{"formula": "diamond cubic Si", "sg": "Fd-3m", "case": "interstitial C next to interstitial O, charge +1, Cs symmetry, local vibrational mode: the 3rd highest of 4", "xc": "r2SCAN", "share of the mode's kinetic energy (on the defect's O)": 0.82, "share of the mode's kinetic energy (on a Si 1.76 Å from the defect's O)": 0.07, "share of the mode's kinetic energy (on a Si 1.77 Å from the defect's O)": 0.06, "share of the mode's kinetic energy (on the defect's C)": 0.02, "angle of the motion from a ⟨111⟩ direction (for the defect's O) [degrees]": 3}